Simulation summary

crystal  space group  case  theory  remark  result
4H-silicon carbide  -  Ca atom occupying a C lattice site (Ca_C), 4H polytype, hexagonal C site, charge state +2, Ca relaxed off-center, free-carrier scattering neglected, defect concentration 1×10²⁰ cm⁻³  r2SCAN + T-matrix and Boltzmann transport  this method missed its lab check on dopants that give free carriers; the defect's scattering is probably a little low; rough, as its electronic state depends on the k-points  mean phonon-defect scattering rate (2 THz) 1.1 ns⁻¹; mean phonon-defect scattering rate (3 THz) 14 ns⁻¹; mean phonon-defect scattering rate (4 THz) 410 ns⁻¹; mean phonon-defect scattering rate (6 THz) 170 ns⁻¹; mean phonon-defect scattering rate (8 THz) 170 ns⁻¹; mean phonon-defect scattering rate (12 THz) 170 ns⁻¹
diamond-cubic Ge  Fd-3m  Au on Ge's site, at the measured lattice, charge -2, spin 1/2, about Cs symmetry, nucleus: Ge with 4 Ge at 2.45 to 2.46 Å, 2.45 Å from the atom with the most spin, mean of 2 alike  DD-PBE0 on HSE06 geometries  sensitive to the k-mesh  net spin on the atom (in its Voronoi cell) 0.030 electrons
Mo(PF₃)₄* → Mo(PF₃)₃* + PF₃* on Si-terminated Mo₅Si₃(110)  -  -  harmonic transition-state theory on optB88-vdW//rev-vdW-DF2  the same calculation in rev-vdW-DF2 missed its lab check on barriers; no saddle was found on the path  log10 of the forward rate constant in s⁻¹ (200 °C) 3.0; log10 of the forward rate constant in s⁻¹ (300 °C) 4.7; log10 of the forward rate constant in s⁻¹ (400 °C) 5.9; log10 of the backward rate constant in s⁻¹ (300 °C, per site at unit coverages) -3.1
diamond(100)-(2×1), with one F on each dimer atom  -  etch step (*C)2(*CF)CF + F(g) → (*C)(*CF)CF2 + *C• (F• breaking the C-C back bond), 1.01 nm² cell  HSE06-D3(BJ)//r2SCAN+rVV10 with a ωB97M-V cluster correction  r2SCAN+rVV10 missed its lab check on barriers; semilocal DFT tends to lower or remove radicals' barriers  activation barrier (from the adsorbed state) 3.26 eV; transition-state energy (relative to the separated reactants) 3.24 eV; reverse barrier 1.22 eV
tantalum phosphide  I4₁md  freestanding nanowire (growth direction [110], diameter 1.57 nm), Ta₂₉P₂₉ per period, 58 atoms in total  PBEsol on rescaled r2SCAN geometries  partly reconstructed from the ideal cut  largest atomic magnetic moment 0.32 μB; lowest atomic magnetic moment (negative if opposed to the largest) -0.01 μB; net sum of the atomic magnetic moments (per 58-atom cell) 0.95 μB
iridium oxide  P4₂/mnm  Si atom occupying an O lattice site (Si_O), chemical potentials bounded by the elemental phases or spontaneous vacancy formation, competing compounds not considered  PBEsol on r2SCAN geometries  not checked against measurements  solution energy (Ir-rich, Si from bulk Si) 2.18 eV; solution energy (O-rich, Si from bulk Si) 3.51 eV
CH₃C(C)NCCHN* → CH₃C(C)NC* + HCN* step on a mixed Al/Co-terminated CoAl(110) slab carrying 2.2 co-adsorbed I per nm²  -  slab area 0.91 × 10⁻¹⁴ cm² per cell  r2SCAN+rVV10//rev-vdW-DF2  the same calculation in rev-vdW-DF2 missed its lab check on clean surfaces' barriers; the energy of spin polarization is rev-vdW-DF2's; the barrier may be too high, as the path starts above the reactants' lowest state; the program warned about an electronic state; the slab's lower magnetic state isn't used  reverse activation barrier from the separately adsorbed products 2.30 eV
H-covered Al0.25Ga0.75N(0001)  -  band of the Ga-H stretch of GaH bonded to three N (2 modes per cell) at the reacting site before the step H* + H* → H2(g) (at two neighbouring top atoms (Ga-H and Ga-H); with H on three top atoms in four), computational cell 1.0 nm² in area  rev-vdW-DF2  -  harmonic wavenumber (intensity-weighted mean) 1948 cm-1
decomposition of adsorbed Al(acac) to adsorbed Al and adsorbed acac on the (100) surface of rhodium  -  acac: acetylacetonate  rev-vdW-DF2  this method missed its lab check; DFT didn't follow the whole path  activation barrier from the adsorbed reactant 1.09 eV
amorphous In-Ga-Zn oxide (In:Ga:Zn = 1:4:1)  -  Ga atom (neighbours O at 1.90, 1.95, 1.95 and 2.04 Å; H at 1.70 Å; nearest metal Zn at 2.84 Å; 1.7 Å from the defect) at an O vacancy holding one H (charge +1; as H on metal; the missing O was bonded to 1 In, 1 Ga and 1 Zn; nearest metals Ga at 2.1 Å, Zn at 2.1 Å, In at 2.7 Å, Ga at 2.7 Å and Zn at 3.1 Å)  HSE06 on r2SCAN geometries  such values missed their lab check; a learned potential made the glass  quadrupole coupling C_Q of ⁷¹Ga 13.0 MHz; field-gradient asymmetry η 0.86
NaCl-type ZnO with Ce on 4.17% of cation sites, compensated by 4.17% cation-site vacancies  -  relaxed lattice parameters and positions (zero stress), one Zn₄₄Ce₂O₄₈ SQS, no configurational averaging  r²SCAN  not checked against measurements  lattice constant a 4.296 Å
(101) surface of α-cristobalite SiO₂ with 4.9 Q³ silanols per nm²  -  reaction Sn-O-H* + SiH(NMe2)3 → Sn-O-SiH(NMe2)2* + HNMe2 (next cycle's ligand exchange; following O-H* + SnCl4 → O-SnCl3* + HCl and then O-SnCl3* + H2O → O-SnCl2(OH)* + HCl and then O-SnCl2(OH)* + H2O → O-SnCl(OH)2* + HCl and then O-SnCl(OH)2* + H2O → O-Sn(OH)3* + HCl; the grafted Sn is bonded to one O and one OH of the surface), simulation box cross-sectional area: 1.63 nm2  r2SCAN+rVV10  the starting surface has a lower form; charges from the smooth valence density  Bader charge of the reacting Si atom at the transition state 2.98 e; Bader charge of the reacting N atom at the transition state -1.52 e
fluorinated In₂O₃(111) surface of the bixbyite phase at a F coverage of 3.4 nm⁻²  -  reaction In* + 3 F* + Hdmae(g) → In vacancy + InF2(dmae)(g) + HF(g) (dmae = 2-dimethylaminoethoxide) at a top In atom (originally bonded to 3 O and 3 F), periodic surface cell, 1.78 nm² in area  rev-vdW-DF2//r2SCAN+rVV10  r2SCAN+rVV10 missed its lab check on which materials etch  overall reaction energy per atom removed 4.73 eV
chd adsorbed on Ru(0001) precovered with 3.1 Me-amd per nm²  -  1.59 nm² cell, Me-amd: N,N'-dimethylacetamidinate, chd: 1,3-cyclohexadiene  rev-vdW-DF2  this method missed its lab check on clean surfaces  adsorption energy (negative if bound) -0.43 eV
amorphous ternary oxide containing gallium and zinc in a mole ratio of 1 to 1  -  O atom (bonded to 2 Ga and 1 Zn; 1.74 Å from the defect) at interstitial H (charge -1; as a hydroxyl; nearest metals Zn at 2.4 Å, Zn at 2.5 Å, Ga at 2.6 Å, Ga at 2.7 Å and Zn at 2.7 Å)  HSE06 on r2SCAN geometries  such values missed their lab check; a learned potential made the glass; metals trap two of the electrons; includes a lasting rearrangement of the glass; the sign means little, as η is near 1  quadrupole coupling C_Q of ¹⁷O -4.65 MHz
the aqueous cleavage of the Si-O bond of Si(OH)2F-OSi(OH)3 (a cluster model of SiO2) by F⁻  -  1 further explicit water, etchant at 1 mol/L, associative path  PBE0-D3(BJ)/SMD//B3LYP-D4  this method missed its lab check; with so few waters the separated reactants lie too high, so the etchant seems too reactive  Gibbs energy of the reactant complex relative to the separated reactants (25 °C) -44.5 kJ/mol; Gibbs energy of the first transition state relative to the separated reactants (Si-F forms, 25 °C) -19.6 kJ/mol; Gibbs energy of the intermediate relative to the separated reactants (adduct, 25 °C) -42.5 kJ/mol; Gibbs energy of the second transition state relative to the separated reactants (Si-O breaks, 25 °C) 20.9 kJ/mol; Gibbs energy of the product complex relative to the separated reactants (25 °C) -37.0 kJ/mol